Simulation summary

HSE gives KTl₂InBr₄ (space group No. 10) (-2.4% equibiaxial strain in (100)) a calculated electronic band gap of 2.3 eV.